antipolar orthorhombic (Pbca) Hf0.5Zr0.5O2 with N on 3.12% of the anion sites and F on 3.12% of the anion sites (stress-free, one quasi-random Hf16Zr16O60N2F2 cell) was studied in r²SCAN+rVV10, where its cell volume normalised by the number of cation sites equals 33.44 Å^3. Within r²SCAN+rVV10, the P21/c monoclinic phase of ZrO2 with Al dopants at 12.5% of cation sites and charge-neutralizing O vacancies at 3.12% of sites (clamped to the polar phase's (001) plane at -2% biaxial strain, in its own lowest orientation, one quasi-random Zr28Al4O62 cell) is found to have a cell volume normalised by the number of cation sites of 33.26 Å^3 and a mean in-plane stress (tensile positive) of -5.2 GPa. Within r²SCAN+rVV10, polar orthorhombic (Pca21) HfO2 with Y on 6.25% of the cation sites and compensating vacancies on 1.56% of the O sites ((111) film at -1% biaxial strain, one quasi-random Hf30Y2O63 cell, lowest unconstrained path found for polarization reversal in 32 formula units) is found to have a volume per cation at the transition state of 33.74 Å^3 and a calculated electronic band gap (at the transition state) of 4.18 eV. Within r²SCAN+rVV10, Pca2₁ ZrO2 with 6.25% La on cation sites and 3.12% Cl on anion sites (stress-free, one quasi-random Zr30La2O62Cl2 cell, uniform polarization reversal with oxygen crossing the cation planes, through Pbcm) is found to have a volume per cation at the transition state of 34.68 Å^3 and a calculated electronic band gap (at the transition state) of 4.12 eV. Within r²SCAN+rVV10, Si/Ti-codoped HfO2 in the antipolar Pbca phase, 3.12 cation% Si and 3.12 cation% Ti (stress-free, one quasi-random Hf30SiTiO64 cell) is found to have a cell volume normalised by the number of cation sites of 32.52 Å^3. wurtzite AlN with 16.7% Zn and 16.7% Ti on the cation sublattice ((0001) film at +3% biaxial strain, one quasi-random Al32Zn8Ti8N48 cell, lowest unconstrained path found for polarization reversal in 48 formula units) was studied in r²SCAN+rVV10, where its volume per cation at the transition state equals 22.49 Å^3, its saddle-point c/a ratio equals 1.501 and its calculated electronic band gap (at the transition state) equals 1.00 eV. Within r²SCAN+rVV10, polar orthorhombic (Pca21) ZrO2 with Y on 12.5% of the cation sites and compensating vacancies on 3.12% of the O sites ((001) film at -2% biaxial strain, one quasi-random Zr28Y4O62 cell) (remark: a more distorted form of the stress-free polar phase is lower) is found to have a cell volume normalised by the number of cation sites of 33.81 Å^3, a mean polar displacement of the anions from their fluorite sites of 0.237 Å and a mean in-plane stress (tensile positive) of -8.8 GPa. Within r²SCAN+rVV10, Hf0.5Zr0.5O2 (polar orthorhombic Pca2₁) doped with Ba on 3.12% of the cation sublattice and charge-balanced by vacancies on 1.56% of O sites (clamped to the polar phase's (111) plane at 0% biaxial strain, in its own lowest orientation, one quasi-random Zr16Hf15BaO63 cell) is found to have a cell volume normalised by the number of cation sites of 33.80 Å^3 and a mean in-plane stress (tensile positive) of -0.2 GPa. Within r²SCAN+rVV10, antipolar orthorhombic (Pbca) ZrO2 doped with 6.25 cat.% Er, charge-compensated by oxygen vacancies on 1.56% of the O sites (clamped to the polar phase's (001) plane at -2% biaxial strain, in its own lowest orientation, one quasi-random Zr30Er2O63 cell) is found to have a cell volume normalised by the number of cation sites of 33.97 Å^3 and a mean in-plane stress (tensile positive) of -0.1 GPa. wurtzite AlN with 4.17% B and 4.17% Lu on the cation sublattice (stress-free, one quasi-random Al44B2Lu2N48 cell, uniform polarization reversal through the layered hexagonal structure) was studied in r²SCAN+rVV10, where its volume per cation at the transition state equals 19.68 Å^3, its saddle-point c/a ratio equals 1.292 and its calculated electronic band gap (at the transition state) equals 3.38 eV. antipolar orthorhombic (Pbca) HfO2 doped with 6.25 cat.% La, charge-compensated by oxygen vacancies on 1.56% of the O sites (clamped to the polar phase's (111) plane at +3% biaxial strain, in its own lowest orientation, one quasi-random Hf30La2O63 cell) was studied in r²SCAN+rVV10, where its cell volume normalised by the number of cation sites equals 34.73 Å^3 and its mean in-plane stress (tensile positive) equals 8.8 GPa. Within r²SCAN+rVV10, tetragonal (P42/nmc) Hf0.5Zr0.5O2 co-doped with 6.25 at.% Mg and 12.5 at.% Nb (cation basis) (stress-free, one quasi-random Hf13Zr13Nb4Mg2O64 cell) (remark: the tetragonal cell is distorted, and is tetragonal only on average) is found to have a cell volume normalised by the number of cation sites of 33.15 Å^3. Mg-substituted polar orthorhombic HfO2 with Mg on 3.12% of cation sites, having compensating vacancies on 1.56% and uncompensated vacancies on 3.12% of its O sites (stress-free, one quasi-random Hf31MgO61 cell) was studied in r²SCAN+rVV10, where its cell volume normalised by the number of cation sites equals 32.96 Å^3 and its mean polar displacement of the anions from their fluorite sites equals 0.279 Å. Within r²SCAN+rVV10, Ba-Nb co-doped Pbcn HfO2 (6.25 cat.% Ba, 12.5 cat.% Nb) (stress-free, one quasi-random Hf26Nb4Ba2O64 cell) is found to have a cell volume normalised by the number of cation sites of 36.54 Å^3. Within r²SCAN+rVV10, layered hexagonal Al0.67Sc0.33N co-doped with 8.33 cat% Mg and 8.33 cat% Si, held flat (stress-free, one quasi-random Al24Sc16Si4Mg4N48 cell) is found to have a cell volume normalised by the number of cation sites of 21.92 Å^3 and a c/a lattice parameter ratio of 1.244. Within r²SCAN+rVV10, o-Hf0.5Zr0.5O2 (Pca2₁, polar) with 1.56% of O sites vacant and uncompensated ((001) film at 0% biaxial strain, one quasi-random Hf16Zr16O63 cell, uniform polarization reversal with the polar and spacer layers swapping roles) is found to have a volume per cation at the transition state of 33.55 Å^3 and a calculated electronic band gap (at the transition state) of 1.67 eV. Within r²SCAN+rVV10, Pca2₁ HfO2 with 3.12% La on cation sites and 1.56% H on anion sites (stress-free, one quasi-random Hf31LaO63H cell, lowest unconstrained path found for polarization reversal in 32 formula units) is found to have a volume per cation at the transition state of 33.17 Å^3 and a calculated electronic band gap (at the transition state) of 4.70 eV.